DFT results

Ti2Pt2Pd2InAl (P-4m2, No. 115) by MACE-MPA-0 (machine-learned potential) (remark: doubtful: it relaxed to a cell whose proportions differ from the given one's by over 8%) => elastic constant C44 75.66 GPa, VRH Poisson's ratio 0.372, aggregate compressional wave velocity VP 4.344 km/s, S-wave velocity of the polycrystalline material 1.958 km/s, Debye temperature from elastic constants 261.1 K